Simulation summary

compound, space group, system, method, vacancy-induced change in total magnetic moment [μ_B]
lanthanum lead telluride La2PbTe, "P4/mmm, no. 123", neutral tellurium monovacancy (V_Te), r2SCAN+rVV10, 0.00